Calculations on Zr2As (I4/mmm) with HSE yield a lowest optical phonon at the zone centre (negative if imaginary) of 93.80 cm⁻¹.

With PET-OMat-S (machine-learned potential), we obtain for TlAlNAs (R3m) a bulk modulus of 61 GPa.

Calculations on Hg₃Ag (Cmmm) with GGA-PBEsol yield a density of states within about 0.2 eV of the Fermi level of 0.276 states/eV per atom, a mean Fermi velocity of 11.14 10⁵ m/s, a shear modulus (Hill average) of 8.42 GPa, a Young's modulus (Hill average) of 24.20 GPa, a Poisson's ratio (Hill average) of 0.437 and a longitudinal speed of sound in a polycrystal of 2.316 km/s.

Calculations on CsRbIn2I4 (C2) with r²SCAN yield a volume of 49.7 Å³/atom.

With PET-OMat-S (machine-learned potential), we obtain for Sc6Co3NiZn2 (I4mm) a volume of 16.5 Å³/atom.

Calculations on Al2NP (P-4m2) with PBEsol+D4 yield a formation energy of -0.81 eV/atom.

With DFT-LDA, we obtain for In3AlNAs3 (Cm) a computed band gap of 0.00 eV.

With PET-OMat-S+D3(BJ) (machine-learned potential), we obtain for ZrS₃ (P2₁/m) a volume of 20.2 Å³/atom.

Calculations on LaCuNiGe2 (I-4m2) with r²SCAN yield a formation energy of -0.65 eV/atom.

Calculations on WHfNbO₆ (P312) with GGA-PBEsol yield a density of states within about 0.2 eV of the Fermi level of 0.787 states/eV per atom.

Calculations on Sn₂TiSe₄Te₂ (C2/m) with r²SCAN+D3(BJ)-ATM+SOC yield a density of states within about 0.2 eV of the Fermi level of 0.315 states/eV per atom.

With r²SCAN, we obtain for Mo₂WRu₃Ni₆ (C2/m) (-1.2% isotropic strain within the (001) plane) a lattice constant a of 9.028 Å, a lattice constant b of 5.074 Å, a lattice constant c of 6.424 Å, a density of 11.65 g/cm³, a mean distance to the nearest neighbour of 2.535 Å and a shortest distance from Ru to its first shell of neighbours of 2.537 Å.